With r²SCAN+SOC, we obtain for a (100)-oriented Ga2InP2Sb surface [Imm2, no. 44] (8.1 Å film) (remark: doubtful: it includes the strain energy of another functional's geometry) a surface energy of 0.6 J/m². Calculations on Mg substituting for Ag in AgCuGa4 [P4/mmm] (1 in 4) with r²SCAN yield a substitution energy of 0.2 eV.